{"formula": "MgHPO₄", "sg": "P2₁", "xc": "hybrid DFT (HSE06)", "computed minimum direct band gap [eV]": 7.63}